Task: estimate the optB88-vdW//r2SCAN+rVV10 result for the reaction MoO2Cl2 → MoO2Cl* + Cl* at a full inhibitor layer of butanoic acid (bound by nPrCOOH → C4H7O* + O* + ½ H2; 3.9 per nm²), less one molecule per cell, on pristine Mo(110) (1.54 nm² cell) (remark: not checked against measurements).
Answer: reaction energy to the adsorbed products, relative to the separated reactants -2.14 eV

Q: What does rev-vdW-DF2 give for the RuO(CH3)F3* + H* → RuOF3* + CH4* step on the (0001) surface of Ru (remark: this method puts whole depositions too far uphill)?
A: The surface reaction energy ΔE, each adsorbate in its own cell is 0.03 eV.